## the gas-phase dissociative electron attachment e⁻ + ZrF2(NMe2) → ZrF(NMe2) + F⁻
PBE0-D3(BJ)//ωB97X-D3(BJ) results
remark: not checked against measurements; a ground state's spin is unsure
0 K thermochemical limit for the reaction: 3.64 eV

## gas-phase dissociative ionization e⁻ + Y(EtCp)2 → Y(EtCp) + EtCp⁺ + 2 e⁻
r²SCAN-D4//ωB97X-D3(BJ) results
remark: not checked against measurements; a ground state's spin is unsure
0 K thermochemical limit for the reaction: 12.11 eV

## reaction Ni(PF$_3$)$_3$(g) + e⁻ → Ni(PF$_3$)$_2$⁻(g) + PF$_3$(g)
PBE0-D3(BJ)//ωB97X-D3(BJ) results
remark: not checked against measurements; the double hybrid and the other functionals disagree
0 K thermochemical limit for the reaction: 0.63 eV

## gas-phase dissociative ionization e⁻ + MoCp(allyl)(CO)2 → MoCp(CO)2 + allyl⁺ + 2 e⁻
r²SCAN-D4//ωB97X-D3(BJ) results
remark: not checked against measurements
0 K thermochemical limit for the reaction: 11.50 eV